DFT results

RuTi in Pm3̄m, niobium-for-titanium substitution, rich limits from the elemental reference phases or the onset of spontaneous vacancy formation, neglecting secondary compound phases by optB86b-vdW on r2SCAN geometries (remark: not checked against measurements) → Nb impurity formation energy in the Ru-rich limit, referenced to bulk Nb -0.53 eV, Nb impurity formation energy in the Ti-rich limit, referenced to bulk Nb 1.00 eV
TiC in Fm-3m, Ir on C's site, rich limits set by the pure elements or spontaneous vacancies, ignoring other compounds by r2SCAN (remark: not checked against measurements) → Ir impurity formation energy in the Ti-rich limit, referenced to bulk Ir 5.04 eV, Ir impurity formation energy in the C-rich limit, referenced to bulk Ir 5.84 eV
Ti₂AlC in P6₃/mmc, zirconium-for-titanium substitution by optB86b-vdW on r2SCAN geometries (remark: not checked against measurements) → Zr impurity formation energy, referenced to bulk Zr and bulk Ti 0.40 eV
interstitially incorporated Ru in amorphous TeO₂, q = -1 e, Fermi level in mid-gap, arithmetic mean over the global-minimum sites of the cells by r2SCAN (remark: not checked against measurements; a learned potential made the glass) → insertion energy relative to bulk Ru 1.79 eV, E_sol (ref. free Ru atom) -4.49 eV
Fe in Im-3m, Cl trapped at a vacancy, ferromagnetic, Cl next to 14 Fe, including the vacancy's formation, Cl taken from HCl with release of H2 by PBEsol on rescaled RPBE geometries (remark: not checked against measurements) → heat of solution without zero-point correction 3.26 eV, solution energy including RPBE zero-point energy 3.22 eV
NbSi₂ in P6₂22, scandium-for-silicon substitution by r2SCAN (remark: not checked against measurements) → Sc impurity formation energy, referenced to bulk Sc and bulk Si 1.25 eV
one excess W atom in organosilicate low-k dielectric (SiCOH) with 1/4 of bridges as CH₂, q = +3 e, Fermi level in mid-gap, arithmetic mean over the global-minimum sites of the cells by r2SCAN+rVV10 on r2SCAN geometries (remark: not checked against measurements; the glass is a bond-switching model) → insertion energy relative to bulk W 10.84 eV, E_sol (ref. free W atom) 2.49 eV
OsAl in Pm3̄m, calcium-for-osmium substitution, rich limits from the elemental reference phases or the onset of spontaneous vacancy formation, neglecting secondary compound phases by optB86b-vdW on r2SCAN geometries (remark: not checked against measurements) → Ca impurity formation energy in the Os-rich limit, referenced to bulk Ca 2.02 eV, Ca impurity formation energy in the Al-rich limit, referenced to bulk Ca 1.29 eV
Ti2N in P42/mnm, interstitial I, most stable site, I next to 8 Ti and 3 N, host Ti/N displaced off the lattice sites, I taken from HI with release of H2 by RPBE on rescaled r2SCAN geometries (remark: not checked against measurements; the lowest interstitial has a host atom off its site, which may take a high barrier to reach; in the undisturbed crystal it would dissolve less, bind to vacancies more strongly and perhaps move faster; the small cell strains the interstitial, raising its energy) → heat of solution without zero-point correction 7.00 eV, energy of dissolution (r2SCAN ZPVE included) 7.03 eV
Ta₂C in P3̄m1, zirconium-for-tantalum substitution, rich limits from the elemental reference phases or the onset of spontaneous vacancy formation, neglecting secondary compound phases by PBEsol on r2SCAN geometries (remark: not checked against measurements) → Zr impurity formation energy in the Ta-rich limit, referenced to bulk Zr 0.26 eV, Zr impurity formation energy in the C-rich limit, referenced to bulk Zr -0.74 eV
NbN in P6̄m2, manganese-for-nitrogen substitution, rich limits from the elemental reference phases or the onset of spontaneous vacancy formation, neglecting secondary compound phases by optB86b-vdW on r2SCAN geometries (remark: not checked against measurements) → Mn impurity formation energy in the Nb-rich limit, referenced to bulk Mn 4.56 eV, Mn impurity formation energy in the N-rich limit, referenced to bulk Mn 7.23 eV
interstitially incorporated In in amorphous Y₂O₃, q = +3 e, Fermi level in mid-gap, arithmetic mean over the global-minimum sites of the cells by r2SCAN+rVV10 on r2SCAN geometries (remark: not checked against measurements; a learned potential made the glass) → insertion energy relative to bulk In 0.11 eV, E_sol (ref. free In atom) -2.54 eV
TiTaN₂ in I4₁/amd, oxygen interstitial, lowest-energy site, O coordinated by 2 Ti, 2 Ta and 4 N, referenced to O₂ gas by r2SCAN+rVV10 on rescaled r2SCAN geometries (remark: not checked against measurements; the real crystal is probably full of vacancies, unlike this ideal one) → heat of solution without zero-point correction 0.69 eV, energy of dissolution (r2SCAN ZPVE included) 0.77 eV
Ti in P63/mmc, interstitial P, most stable site, P next to 6 Ti, P taken from P2 gas by r2SCAN+rVV10 on rescaled r2SCAN geometries (remark: not checked against measurements) → heat of solution without zero-point correction -2.26 eV, energy of dissolution (r2SCAN ZPVE included) -2.21 eV
an extra Sn atom in amorphous Ta2O5, charge +4, Fermi level at mid-gap, mean over cells' lowest sites by PBEsol on r2SCAN geometries (remark: not checked against measurements; a learned potential made the glass) → insertion energy relative to bulk Sn -0.44 eV, E_sol (ref. free Sn atom) -4.01 eV
Nb4N3 in I4/mmm, Ni on Nb's site, the lowest of the inequivalent sites, rich limits set by the pure elements or spontaneous vacancies, ignoring other compounds by PBEsol on r2SCAN geometries (remark: not checked against measurements) → Ni impurity formation energy in the Nb-rich limit, referenced to bulk Ni 2.61 eV, Ni impurity formation energy in the N-rich limit, referenced to bulk Ni 0.57 eV
Nb2N in P-31m, Zn on Nb's site by RPBE on r2SCAN geometries (remark: not checked against measurements) → Zn impurity formation energy, referenced to bulk Zn and bulk Nb 2.18 eV
Ru₂Al₃ in I4/mmm, copper-for-ruthenium substitution by optB86b-vdW on r2SCAN geometries (remark: not checked against measurements) → Cu impurity formation energy, referenced to bulk Cu and bulk Ru 1.13 eV
HfB₂ in P6/mmm, N bound to the B vacancy, N coordinated by 2 B, vacancy formation energy included, N referenced to gas-phase N₂ and removed B to elemental B by r2SCAN (remark: not checked against measurements) → heat of solution without zero-point correction 3.77 eV, ZPE-corrected solution energy 3.77 eV
NiSi₂ in Fm3̄m, silver interstitial by r2SCAN (remark: not checked against measurements; it pushes an atom of Si off its site) → heat of solution of Ag from bulk silver 4.66 eV
VN in P6̄m2, silver-for-vanadium substitution, rich limits from the elemental reference phases or the onset of spontaneous vacancy formation, neglecting secondary compound phases by PBEsol on r2SCAN geometries (remark: not checked against measurements) → Ag impurity formation energy in the V-rich limit, referenced to bulk Ag 6.82 eV, Ag impurity formation energy in the N-rich limit, referenced to bulk Ag 4.06 eV
interstitially incorporated B in amorphous WSi₂, inserted into the largest voids, then relaxed, average over sites by RPBE on r2SCAN geometries (remark: not checked against measurements; a learned potential made the glass) → insertion energy relative to bulk B 0.40 eV
Ta₂N in P3̄1m, antimony-for-nitrogen substitution, lowest-energy inequivalent site by optB86b-vdW on r2SCAN geometries (remark: not checked against measurements) → dissolution energy of Sb with bulk Sb and N₂ as reference states 10.00 eV
TiAlN₂ in I4₁/amd, chlorine interstitial, preferred site, Cl from HCl with H₂ evolution by PBEsol on rescaled r2SCAN geometries (remark: not checked against measurements; the small cell strains the interstitial, raising its energy) → heat of solution without zero-point correction 7.98 eV, energy of dissolution (r2SCAN ZPVE included) 8.00 eV